Calculated properties

Calculations on In2Ga3AlP6 in P3m1 with PBEsol yield a bulk elastic modulus of 77 GPa.
Calculations on BaSrZr2O6 in I-42m with PBEsol yield a V/N of 14.1 Å^3/atom.
With PBE+D3(BJ), we obtain for Y2S2Se in P-3m1 a lowest q = 0 optical phonon frequency ν_opt (minus sign if imaginary) of -38.48 cm^-1.
Calculations on LaB6 in Pm-3m with LDA yield a lowest q = 0 optical phonon frequency ν_opt (minus sign if imaginary) of 189.3 cm^-1.
Calculations on YbZnS2 in R-3m (at 8 GPa) with PBE (remark: doubtful; 4f levels left out) yield a calculated bandgap of 2.35 eV.
Calculations on HfTa2N3 in P-3m1 with PBE yield an electronic DOS in a window of about ±0.2 eV centered on the Fermi energy of 0.370 states/eV per atom.
Calculations on SnSiO4 in Cmmm with PET-OMat-S (machine-learned potential) yield a bulk elastic modulus of 218 GPa.
Calculations on AgSb2Au in Cmmm with PBE yield a V/N of 23.9 Å^3/atom.
With PET-OMAD-S (machine-learned potential), we obtain for WTi3Si4 in Pmm2 (-0.5% biaxial strain in the (010) plane) a V/N of 14.4 Å^3/atom.
Calculations on K4ZnP2 in R-3m (+1% biaxial strain in the (0001) plane) with PBE yield an energy relative to the unstrained structure of 1.051 meV/atom and an average in-plane stress (tensile positive) of 0.461 GPa.
With PBEsol, we obtain for Cd6Se5Te in Cm (+0.75% biaxial strain in the (010) plane) (remark: doubtful: the gap is so narrow that the bands may be inverted) an electron band mass of 0.05 m0.
Calculations on 2H-SnS2 in P-3m1 with vdW-DF-C09 yield a bulk elastic modulus of 41 GPa. When it is measured, the bulk modulus is 27.9 GPa.
With MACE-MPA-0 (machine-learned potential), we obtain for BaReO3 in P63mc (remark: doubtful: it relaxed to a cell whose proportions differ from the given one's by over 8%; without LO-TO splitting) a highest phonon wavenumber at q = 0 (without LO–TO splitting) of 620 cm^-1.
With PBEsol, we obtain for MgZnAl4O8 in F-43m a static relative permittivity of 8.5.
Calculations on Cd2ZnS2Se in Imm2 (-3.6% uniaxial strain along [010], other dimensions held) with PW91 yield a calculated smallest valence-to-conduction band gap at the same k-point of 1.175 eV.
With GFN1-xTB (tight binding), we obtain for SiGe in P3m1 (+1% biaxial strain in the (10-10) plane) (remark: doubtful: the gap is so narrow that the bands may be inverted) an electron band mass of 0.33 m0.
Calculations on VN in P63/mmc with GFN1-xTB (tight binding) (remark: without LO-TO splitting) yield a highest phonon wavenumber at q = 0 (without LO–TO splitting) of 455 cm^-1.
Calculations on AuZn3 in Pm-3m (on the lattice of AuCu3) with LDA (VWN) yield a mean magnitude of the group velocity on the Fermi surface of 12.81 10⁵ m/s.
With revPBE+D3(BJ), we obtain for SrHgPBr in Pmm2 a directional harmonic mean hole mass ⟨1/m_h*⟩⁻¹ of 0.904 m0, a modulus of rigidity (Hill average) of 10.42 GPa, a modulus of elasticity (Hill average) of 27.42 GPa, a Hill-averaged Poisson ratio of 0.316 and a v_L (polycrystal) of 2.581 km/s.
With HSE06@PBE, we obtain for a nanosheet of WMoSe4 (-0.75% uniaxial strain in its plane, at right angles to a shortest lattice vector) an ionization potential (IP) of 5.32 eV.
Calculations on CoRu2Ni in Cm with PBEsol yield a formation energy of 0.13 eV/atom.
With PBEsol, we obtain for Bi2Se in P-3m1 (-2.4% biaxial strain in the (10-10) plane) a V/N of 30.0 Å^3/atom.
With PBE, we obtain for alpha-Si3N4 in P31c (+1% biaxial strain in the (0001) plane, other dimensions held) (remark: doubtful) a directional harmonic mean hole mass ⟨1/m_h*⟩⁻¹ of 1.396 m0.
Calculations on Cd3Mg4O7 in Imm2 with SevenNet-0 (machine-learned potential) yield a modulus of rigidity (Hill average) of 33.11 GPa, a modulus of elasticity (Hill average) of 89.75 GPa, a Hill-averaged Poisson ratio of 0.355, a v_L (polycrystal) of 5.683 km/s, a transverse sound velocity v_t of the polycrystalline aggregate of 2.691 km/s and a Θ_D (elastic) of 372.4 K.